Computed values

Pd14ZnAs (space group Amm2) | r2SCAN+SOC | average DOS within approximately ±0.4 eV of the Fermi level: 1.036 states/eV per atom
VIn7Se8 (space group Cm), far pair | r2SCAN+D3(BJ) | minimum V–V separation: 5.341 Å
Mg4In5Ga (space group P4/mmm) | DFT-r2SCAN | average DOS within approximately ±0.2 eV of the Fermi level: 0.352 states/eV per atom
Ga2TeS (space group Cm) | r2SCAN+D3(BJ) | volume: 25.8 Å^3/atom
tetragonal SnAl4Au3Y2 (space group #115) | MS0 | average DOS within approximately ±0.4 eV of the Fermi level: 0.299 states/eV per atom
L12 Al3Tm | DFT-PBEsol | cell parameter a: 4.181 Å | crystallographic density Dx: 5.678 g/cm3 | average nearest-neighbor distance ⟨dNN⟩: 2.956 Å | minimum distance between any two atoms: 2.956 Å [measured: a = 4.2 Å (Cu3Au type), density = 5.598 g/cm³ (X-ray density)]
cubic AlFeCrW (space group #216), (110) slab, 4.1 Å thick | DFT-HSE06 (remark: doubtful: it includes the strain energy of another functional's geometry) | surface energy: 1.73 J m-2
triclinic LaO2 (space group #2), (010) slab, 12.7 Å thick | DFT-HSE06 (remark: doubtful: it includes the strain energy of another functional's geometry) | surface energy: 0.48 J m-2